Computed values

## tetragonal CrW2NbP2 (space group #99)
PBE results
N(E) within ~0.2 eV of EF: 0.540 states/eV per atom

## monoclinic Cr3Ti3S (space group #8), (010) slab, 7.6 Å thick
PET-OMat-S (machine-learned potential) results
E_surf: 1.5 J/m²

## monoclinic WVSi4 (space group #12)
PET-OMAD-S (machine-learned potential) results
bulk elastic modulus: 195 GPa

## orthorhombic NiCoAs2 (space group #58), (010) slab, 12.5 Å thick
LDA results
N(E) within ~0.2 eV of EF: 0.619 states/eV per atom